{"formula": "Sr2CuO4", "sg": "#139", "case": "at 4 GPa", "xc": "PET-MAD-S 1.6 (machine-learned potential)", "volume [Å³/atom]": 12.6}